We ran DFT-r2SCAN on K3LiRhO4 (C2/c) and found that its energy separation to the next valence band of the same spin is 0.00 eV. When Ca₂Ru₇O₁₈ (P1̄) is calculated with DFT-r2SCAN, the energy separation to the next valence band of the same spin is 0.02 eV. We ran r²SCAN+rVV10 on CsUH₂Cl₈ (P1̄) and found that its energy separation to the next valence band of the same spin is 1.00 eV and its E_VBM − E_VBM(opposite spin) is 1.05 eV. We ran DFT-r2SCAN on Ba₂GdNpO₆ (Fm3̄m) and found that its energy separation to the next valence band of the same spin is 0.63 eV. We ran r²SCAN+U on MnSnO3 (R3c) and found that its energy separation to the next valence band of the same spin is 0.02 eV. We ran DFT-r2SCAN on YSc₂PuO₈ (Cmmm) and found that its energy separation to the next valence band of the same spin is 0.03 eV. When Rb4P3 (Cmcm) is calculated with r²SCAN+rVV10, the energy separation to the next valence band of the same spin is 0.04 eV. When CuFe(PO₄)₂ (P2₁/m) is calculated with r²SCAN+U, the energy separation to the next valence band of the same spin is 0.00 eV. When CsCeCo₂Br₈ (R3̄) is calculated with r²SCAN+U+rVV10, the energy separation to the next valence band of the same spin is 1.00 eV and the E_VBM − E_VBM(opposite spin) is 0.97 eV. We ran DFT-r2SCAN on LiPdGeO₄ (Imma) and found that its energy separation to the next valence band of the same spin is 0.04 eV. When LiCa₃RuO₆ (R3̄c) is calculated with DFT-r2SCAN, the energy separation to the next valence band of the same spin is 0.00 eV. When Mg₈Mn₃O₁₁ (R3̄m) is calculated with r²SCAN+U, the energy separation to the next valence band of the same spin is 0.00 eV. We ran r²SCAN+rVV10 on NaGdTe₂ (R3̄m) and found that its energy separation to the next valence band of the same spin is 0.00 eV. When AlVSbO₆ (P4₂nm) is calculated with r²SCAN+U, the energy separation to the next valence band of the same spin is 0.23 eV. We ran DFT-r2SCAN on CsNpOsO₆ (Imma) and found that its energy separation to the next valence band of the same spin is 0.03 eV. When Ca₂YOsO₆ (P2₁/c) is calculated with DFT-r2SCAN, the energy separation to the next valence band of the same spin is 0.11 eV. We ran r²SCAN+U on Co₂V₂O₇ (cobalt pyrovanadate) (C2/m) and found that its energy separation to the next valence band of the same spin is 0.05 eV. We ran r²SCAN+rVV10 on K2Sc2UTe6 (C2/m) and found that its energy separation to the next valence band of the same spin is 0.21 eV. We ran DFT-r2SCAN on CsBeMnS₃ (Cmcm) and found that its energy separation to the next valence band of the same spin is 0.00 eV. We ran DFT-r2SCAN on Y₂MgIrO₆ (P2₁/c) and found that its energy separation to the next valence band of the same spin is 0.00 eV. We ran r²SCAN+rVV10 on Ag₂MnGeTe₄ (Pmn2₁) and found that its energy separation to the next valence band of the same spin is 0.13 eV. When Ca₂Tc₃O₈ (C2/m) is calculated with DFT-r2SCAN, the energy separation to the next valence band of the same spin is 0.00 eV. We ran DFT-r2SCAN on VCoCuGa (F4̄3m) and found that its energy separation to the next valence band of the same spin is 0.46 eV. When MnSiF6·6H2O (P-3) is calculated with r²SCAN+U+rVV10, the energy separation to the next valence band of the same spin is 0.00 eV and the E_VBM − E_VBM(opposite spin) is 2.22 eV.